First-principles data

amorphous phase of In-Ga-Zn-O with 10:1:1 cation stoichiometry, O atom (bonded to 4 In; 2.69 Å from the defect) at an O vacancy holding one H (charge +1; as H on metal; the missing O was bonded to 4 In; nearest metals In at 2.1 Å, In at 2.2 Å, In at 2.3 Å, In at 2.6 Å and In at 3.5 Å)
functional: r2SCAN meta-GGA
remark: such values missed their lab check; a learned potential made the glass
quadrupole coupling C_Q of ¹⁷O: 2.27 MHz
field-gradient asymmetry η: 0.75

SiO2 glass with six Si atoms per OH group (represented by Si36O75H6), one Kr atom
functional: rev-vdW-DF2 on r2SCAN+rVV10 geometries
remark: not checked against measurements; the glass is a bond-switching model
barrier to permeation (highest point of the easiest path through the glass, relative to the free gas, median over 5 cells): 1.40 eV
barrier to diffusion (highest point of the easiest path through the glass, relative to the lowest site, median over 5 cells): 1.73 eV

La,F-codoped polar orthorhombic HfO2 (Pca2₁) with La on 3.12% of cation sites and F on 1.56% of anion sites, stress-free, single Hf31LaO63F special quasirandom structure, collective polarization reversal through the nonpolar tetragonal intermediate
functional: DFT (PBEsol)
remark: the same calculation in r2SCAN+rVV10 missed its lab check; the tetragonal structure is distorted; real films switch at far lower fields
intrinsic coercive field from the path's steepest slope (forward): 20.8 MV/cm
intrinsic coercive field from the path's steepest slope (backward): 19.3 MV/cm

In-Ga-O in the amorphous phase (In:Ga at. ratio 1:2), Ga atom (neighbours O at 1.87, 1.90, 1.93, 1.98 and 2.02 Å; nearest metal Ga at 2.86 Å; 4.14 Å from the defect) at an O vacancy (charge +1; the missing O was bonded to 2 Ga; nearest metals Ga at 1.7 Å, Ga at 1.9 Å, Ga at 2.6 Å, In at 3.3 Å and In at 3.6 Å)
functional: LAK on r2SCAN geometries
remark: a learned potential made the glass; this form is never the stable one in HSE06
net s spin on the atom (in its PAW sphere): 0.002 electrons
net p spin on the atom (in its PAW sphere): 0.003 electrons
net d spin on the atom (in its PAW sphere): 0.002 electrons